Calculated properties

PBEsol+D4 run on Rb₆OTe₂ (P3̄m1, No. 164) finished: enthalpy of formation = -1.0 eV/atom
HSE06 run on Pb₅C₄Ge (I4̄m2, No. 119), +1% biaxial strain parallel to (001) finished: cell volume per atom = 21 A^3/atom
r2SCAN run on Hg₃Zn₄Se₇ (R3, No. 146), fixed Cd₃Zn₄Se₇ cell finished: lowest ω_opt(Γ) (< 0 if imaginary) = 28.70 cm^-1
vdW-DF-cx run on LaGaZn (C2/m) (remark: doubtful: it includes the strain energy of another functional's geometry) finished: enthalpy of formation = -0.6 eV/atom
PBEsol run on BaMg3 (P63/mmc) (remark: without LO-TO splitting) finished: top zone-centre optical mode = 196 cm^-1
r2SCAN run on WRu₂Zn (Fm3̄m, No. 225), at 7.5 GPa finished: lowest ω_opt(Γ) (< 0 if imaginary) = 151.3 cm^-1
GW (G₀W₀@r2SCAN) run on SiTe (Cmc2₁, No. 36), -1% biaxial strain parallel to (010) finished: calculated minimum direct energy gap = 1.225 eV
r2SCAN run on chalcopyrite LiGaSe₂ (remark: without LO-TO splitting) finished: top zone-centre optical mode = 340 cm^-1